Computed values

[r²SCAN+D3(BJ)] HfZrTiTe3S3 in #1: near-Fermi-level density of states (DOS, window half-width ≈ 0.4 eV) = 0.214 states/eV per atom, largest normal-mode wavenumber at the simulation cell's Brillouin-zone center = 314.6 cm-1, enthalpy of mixing ΔH_mix from the P312 end members HfZrTiS6 and HfZrTiTe6 = 15.66 meV/atom
[hybrid DFT (HSE06)] SnHg5Se5Te in #156: near-Fermi-level density of states (DOS, window half-width ≈ 0.4 eV) = 0.240 states/eV per atom
[AM05] tantalum vanadium iridium oxide TaVIr2O8 in #71, under biaxial strain of +1% in the (001) plane, other dimensions fixed: near-Fermi-level density of states (DOS, window half-width ≈ 0.4 eV) = 0.426 states/eV per atom, spin polarization near the Fermi level = 31.30 %, largest single-site spin moment (m_max) = 1.084 Bohr magnetons
[rev-vdW-DF2] MgMnSi in P4/nmm: near-Fermi-level density of states (DOS, window half-width ≈ 0.4 eV) = 0.564 states/eV per atom, spin polarization near the Fermi level = -9.27 %, largest single-site spin moment (m_max) = 1.736 Bohr magnetons
[DFT-PBEsol] A15 V3Sn in #223: near-Fermi-level density of states (DOS, window half-width ≈ 0.4 eV) = 1.378 states/eV per atom
[r²SCAN+D3(BJ)] ruthenium tungsten oxide Ru3WO8 in #71: near-Fermi-level density of states (DOS, window half-width ≈ 0.4 eV) = 0.441 states/eV per atom
[AM05] ordered Ta4Al0.5Ga0.5Ge in #89, (001) plane strained biaxially by -2.4%: near-Fermi-level density of states (DOS, window half-width ≈ 0.4 eV) = 0.565 states/eV per atom
[DFT (r2SCAN)] chromium silver selenide CrAgSe4 in #10: near-Fermi-level density of states (DOS, window half-width ≈ 0.4 eV) = 0.249 states/eV per atom, largest normal-mode wavenumber at the simulation cell's Brillouin-zone center = 274.9 cm-1, largest single-site spin moment (m_max) = 2.933 Bohr magnetons
[DFT (LDA)] ordered K1.5Na0.5N2Cl in #8: near-Fermi-level density of states (DOS, window half-width ≈ 0.4 eV) = 0.424 states/eV per atom, enthalpy of mixing ΔH_mix from the C2/m end members K2N2Cl and Na2N2Cl = 11.19 meV/atom
[OFR2] Cs4Mg2Pb2As3P in Fmm2: near-Fermi-level density of states (DOS, window half-width ≈ 0.4 eV) = 0.204 states/eV per atom
[HSE12s] BaMgAg in P4/nmm: near-Fermi-level density of states (DOS, window half-width ≈ 0.4 eV) = 0.710 states/eV per atom
[optPBE-vdW] W2O2Cl3F3 in Pm: near-Fermi-level density of states (DOS, window half-width ≈ 0.4 eV) = 0.628 states/eV per atom